Computed values

| compound | space group | theory | largest spin moment on one atom [μB] |
|---|---|---|---|
| SrMn2B2O7 | R32, #155 | DFT (r2SCAN) | 3.820 |